[r2SCAN] trigonal GaInCu₂O₄ (space group P-3m1): lattice parameter a = 3.138 Å, unit-cell parameter c = 11.59 Å